First-principles data

crystal; space group; theory; result
HfOs2; I4_1/amd; r2SCAN+rVV10; "transport spin polarisation P_t (negative for minority spin) 0.00 %; RMS Fermi velocity v_F,rms 4.26 10⁵ m/s; ω_p,min over all directions 3.63 eV; ρλ 7.9 10⁻¹⁶ Ω m²; ρλ figure of merit along the optimum axis 6.2 10⁻¹⁶ Ω m²; ρλ along the worst axis 17.4 10⁻¹⁶ Ω m²"
In3SbTe2 (IST); Immm; r2SCAN+rVV10; "transport spin polarisation P_t (negative for minority spin) 0.00 %; RMS Fermi velocity v_F,rms 11.66 10⁵ m/s; ω_p,min over all directions 5.45 eV; ρλ 17.3 10⁻¹⁶ Ω m²; ρλ figure of merit along the optimum axis 14.8 10⁻¹⁶ Ω m²; ρλ along the worst axis 19.7 10⁻¹⁶ Ω m²"
Nb2AlB6; P6/mmm; r2SCAN+rVV10; "transport spin polarisation P_t (negative for minority spin) 0.00 %; RMS Fermi velocity v_F,rms 6.32 10⁵ m/s; ω_p,min over all directions 4.97 eV; ρλ 10.5 10⁻¹⁶ Ω m²; ρλ figure of merit along the optimum axis 9.2 10⁻¹⁶ Ω m²; ρλ along the worst axis 14.7 10⁻¹⁶ Ω m²"
Li2AgAl; F-43m; r²SCAN; "transport spin polarisation P_t (negative for minority spin) 0.00 %; ω_p,min over all directions 7.81 eV; maximum plasma frequency over all directions 7.81 eV; ρλ 8.9 10⁻¹⁶ Ω m²; ρλ figure of merit along the optimum axis 8.9 10⁻¹⁶ Ω m²; ρλ along the worst axis 8.9 10⁻¹⁶ Ω m²"
D023 ZrAl3; I4/mmm; r²SCAN; "transport spin polarisation P_t (negative for minority spin) 0.00 %; ω_p,min over all directions 3.52 eV; maximum plasma frequency over all directions 4.85 eV; ρλ 19.3 10⁻¹⁶ Ω m²; ρλ figure of merit along the optimum axis 16.3 10⁻¹⁶ Ω m²; ρλ along the worst axis 30.9 10⁻¹⁶ Ω m²"
Th5Ge4Te; Immm; r2SCAN+rVV10; "transport spin polarisation P_t (negative for minority spin) 0.00 %; RMS Fermi velocity v_F,rms 5.17 10⁵ m/s; ω_p,min over all directions 2.35 eV; ρλ 26.6 10⁻¹⁶ Ω m²; ρλ figure of merit along the optimum axis 19.7 10⁻¹⁶ Ω m²; ρλ along the worst axis 44.1 10⁻¹⁶ Ω m²"
K3Hg4F12; Im-3; r2SCAN+rVV10; "transport spin polarisation P_t (negative for minority spin) 0.00 %; RMS Fermi velocity v_F,rms 2.86 10⁵ m/s; ω_p,min over all directions 1.89 eV; ρλ 39.8 10⁻¹⁶ Ω m²; ρλ figure of merit along the optimum axis 39.8 10⁻¹⁶ Ω m²; ρλ along the worst axis 39.8 10⁻¹⁶ Ω m²"
L10 TiGa; P4/mmm; r²SCAN; "transport spin polarisation P_t (negative for minority spin) 0.00 %; ω_p,min over all directions 4.44 eV; maximum plasma frequency over all directions 5.31 eV; ρλ 9.9 10⁻¹⁶ Ω m²; ρλ figure of merit along the optimum axis 8.9 10⁻¹⁶ Ω m²; ρλ along the worst axis 12.7 10⁻¹⁶ Ω m²"
ScMgSn; I4/mmm; r²SCAN; "transport spin polarisation P_t (negative for minority spin) 0.00 %; ω_p,min over all directions 1.94 eV; maximum plasma frequency over all directions 3.25 eV; ρλ 29.5 10⁻¹⁶ Ω m²; ρλ figure of merit along the optimum axis 23.5 10⁻¹⁶ Ω m²; ρλ along the worst axis 59.4 10⁻¹⁶ Ω m²"
Sc4SiN3; P6_3/mmc; r²SCAN; "transport spin polarisation P_t (negative for minority spin) 0.00 %; ω_p,min over all directions 1.57 eV; maximum plasma frequency over all directions 3.96 eV; ρλ 28.5 10⁻¹⁶ Ω m²; ρλ figure of merit along the optimum axis 20.8 10⁻¹⁶ Ω m²; ρλ along the worst axis 108.1 10⁻¹⁶ Ω m²"
Pt2AuZn4; Cmmm; r²SCAN; "transport spin polarisation P_t (negative for minority spin) 0.00 %; ω_p,min over all directions 3.97 eV; maximum plasma frequency over all directions 7.04 eV; ρλ 14.1 10⁻¹⁶ Ω m²; ρλ figure of merit along the optimum axis 9.9 10⁻¹⁶ Ω m²; ρλ along the worst axis 31.0 10⁻¹⁶ Ω m²"
Cr3GaC2; P6_3/mmc; r²SCAN; "transport spin polarisation P_t (negative for minority spin) 41 %; ω_p,min over all directions 2.42 eV; maximum plasma frequency over all directions 3.66 eV; ρλ 15.9 10⁻¹⁶ Ω m²; ρλ figure of merit along the optimum axis 12.8 10⁻¹⁶ Ω m²; ρλ along the worst axis 30.4 10⁻¹⁶ Ω m²"
CaCuGe; P-6m2; r²SCAN; "transport spin polarisation P_t (negative for minority spin) 0.00 %; ω_p,min over all directions 4.42 eV; maximum plasma frequency over all directions 6.53 eV; ρλ 14.9 10⁻¹⁶ Ω m²; ρλ figure of merit along the optimum axis 10.2 10⁻¹⁶ Ω m²; ρλ along the worst axis 19.4 10⁻¹⁶ Ω m²"
Pd3Pb2Te2; Pmmn; r2SCAN+rVV10; "transport spin polarisation P_t (negative for minority spin) 0.00 %; RMS Fermi velocity v_F,rms 6.23 10⁵ m/s; ω_p,min over all directions 2.78 eV; ρλ 33.2 10⁻¹⁶ Ω m²; ρλ figure of merit along the optimum axis 28.6 10⁻¹⁶ Ω m²; ρλ along the worst axis 45.3 10⁻¹⁶ Ω m²"
IrCu3; R-3m; r²SCAN; "transport spin polarisation P_t (negative for minority spin) 0.00 %; ω_p,min over all directions 5.64 eV; maximum plasma frequency over all directions 7.05 eV; ρλ 8.6 10⁻¹⁶ Ω m²; ρλ figure of merit along the optimum axis 7.8 10⁻¹⁶ Ω m²; ρλ along the worst axis 10.6 10⁻¹⁶ Ω m²"
Y4Se3S; I4/mmm; r²SCAN; "transport spin polarisation P_t (negative for minority spin) 0.00 %; ω_p,min over all directions 4.50 eV; maximum plasma frequency over all directions 6.19 eV; ρλ 12.6 10⁻¹⁶ Ω m²; ρλ figure of merit along the optimum axis 11.0 10⁻¹⁶ Ω m²; ρλ along the worst axis 17.7 10⁻¹⁶ Ω m²"
VIrBe4; P6_3mc; r²SCAN; "transport spin polarisation P_t (negative for minority spin) 46 %; ω_p,min over all directions 2.30 eV; maximum plasma frequency over all directions 3.11 eV; ρλ 19.3 10⁻¹⁶ Ω m²; ρλ figure of merit along the optimum axis 17.2 10⁻¹⁶ Ω m²; ρλ along the worst axis 25.3 10⁻¹⁶ Ω m²"
ScPt5Al2; I4/mmm; r²SCAN; "transport spin polarisation P_t (negative for minority spin) 0.00 %; ω_p,min over all directions 3.93 eV; maximum plasma frequency over all directions 4.76 eV; ρλ 21.9 10⁻¹⁶ Ω m²; ρλ figure of merit along the optimum axis 17.5 10⁻¹⁶ Ω m²; ρλ along the worst axis 25.1 10⁻¹⁶ Ω m²"
ε-cobalt monosilicide; -; r²SCAN; "transport spin polarisation P_t (negative for minority spin) 0.00 %; ω_p,min over all directions 0.88 eV; maximum plasma frequency over all directions 0.88 eV; ρλ 114.5 10⁻¹⁶ Ω m²; ρλ figure of merit along the optimum axis 114.5 10⁻¹⁶ Ω m²; ρλ along the worst axis 114.5 10⁻¹⁶ Ω m²"
Pd3S2; R32; r²SCAN; transport spin polarisation P_t (negative for minority spin) 0.00 %
PbMo6S8 (lead molybdenum sulfide); R-3; r²SCAN; "transport spin polarisation P_t (negative for minority spin) -18 %; ω_p,min over all directions 1.15 eV; maximum plasma frequency over all directions 1.49 eV; ρλ 48.3 10⁻¹⁶ Ω m²; ρλ figure of merit along the optimum axis 38.9 10⁻¹⁶ Ω m²; ρλ along the worst axis 55.0 10⁻¹⁶ Ω m²"
Y2Zn3; Cmcm; r²SCAN; "transport spin polarisation P_t (negative for minority spin) 12 %; ω_p,min over all directions 2.66 eV; maximum plasma frequency over all directions 4.91 eV; ρλ 14.8 10⁻¹⁶ Ω m²; ρλ figure of merit along the optimum axis 9.9 10⁻¹⁶ Ω m²; ρλ along the worst axis 34.1 10⁻¹⁶ Ω m²"
KIn4; I4/mmm; r2SCAN+rVV10; "transport spin polarisation P_t (negative for minority spin) 0.00 %; RMS Fermi velocity v_F,rms 10.04 10⁵ m/s; ω_p,min over all directions 2.69 eV; ρλ 24.1 10⁻¹⁶ Ω m²; ρλ figure of merit along the optimum axis 18.4 10⁻¹⁶ Ω m²; ρλ along the worst axis 65.2 10⁻¹⁶ Ω m²"
Sc3C; R-3m; r²SCAN; "transport spin polarisation P_t (negative for minority spin) 0.00 %; ω_p,min over all directions 0.61 eV; maximum plasma frequency over all directions 2.41 eV; ρλ 27.1 10⁻¹⁶ Ω m²; ρλ figure of merit along the optimum axis 18.7 10⁻¹⁶ Ω m²; ρλ along the worst axis 250.0 10⁻¹⁶ Ω m²"
BaHgIn; Imm2; r2SCAN+rVV10; "transport spin polarisation P_t (negative for minority spin) 0.00 %; RMS Fermi velocity v_F,rms 4.15 10⁵ m/s; ω_p,min over all directions 2.36 eV; ρλ 34.7 10⁻¹⁶ Ω m²; ρλ figure of merit along the optimum axis 33.1 10⁻¹⁶ Ω m²; ρλ along the worst axis 37.4 10⁻¹⁶ Ω m²"
RuPt3; P4/mmm; r²SCAN; "transport spin polarisation P_t (negative for minority spin) 0.00 %; ω_p,min over all directions 5.89 eV; maximum plasma frequency over all directions 7.42 eV; ρλ 5.5 10⁻¹⁶ Ω m²; ρλ figure of merit along the optimum axis 4.8 10⁻¹⁶ Ω m²; ρλ along the worst axis 7.9 10⁻¹⁶ Ω m²"
HfTi3N4; Pm-3m; r²SCAN; "transport spin polarisation P_t (negative for minority spin) 0.00 %; ω_p,min over all directions 7.35 eV; maximum plasma frequency over all directions 7.35 eV; ρλ 6.7 10⁻¹⁶ Ω m²; ρλ figure of merit along the optimum axis 6.7 10⁻¹⁶ Ω m²; ρλ along the worst axis 6.7 10⁻¹⁶ Ω m²"
NdMo6Se8; R-3; GGA-PBEsol; "transport spin polarisation P_t (negative for minority spin) 0.00 %; ratio of the largest to the intermediate principal plasma frequency 1.57"
Y2Ga3; I4/mmm; r²SCAN; "transport spin polarisation P_t (negative for minority spin) 0.00 %; ω_p,min over all directions 3.00 eV; maximum plasma frequency over all directions 6.21 eV; ρλ 15.0 10⁻¹⁶ Ω m²; ρλ figure of merit along the optimum axis 11.9 10⁻¹⁶ Ω m²; ρλ along the worst axis 31.0 10⁻¹⁶ Ω m²"
ZrIrGe; Pnma; r²SCAN; "transport spin polarisation P_t (negative for minority spin) 0.00 %; ω_p,min over all directions 2.58 eV; maximum plasma frequency over all directions 3.43 eV; ρλ 18.5 10⁻¹⁶ Ω m²; ρλ figure of merit along the optimum axis 14.9 10⁻¹⁶ Ω m²; ρλ along the worst axis 24.2 10⁻¹⁶ Ω m²"
LiSrIn4; Cmcm; r²SCAN; "transport spin polarisation P_t (negative for minority spin) 0.00 %; ω_p,min over all directions 3.57 eV; maximum plasma frequency over all directions 5.37 eV; ρλ 19.9 10⁻¹⁶ Ω m²; ρλ figure of merit along the optimum axis 15.0 10⁻¹⁶ Ω m²; ρλ along the worst axis 29.1 10⁻¹⁶ Ω m²"
MgTc; Pm-3m; r2SCAN+rVV10; "transport spin polarisation P_t (negative for minority spin) 32 %; RMS Fermi velocity v_F,rms 6.25 10⁵ m/s; ω_p,min over all directions 6.34 eV; ρλ 8.5 10⁻¹⁶ Ω m²; ρλ figure of merit along the optimum axis 8.5 10⁻¹⁶ Ω m²; ρλ along the worst axis 8.5 10⁻¹⁶ Ω m²"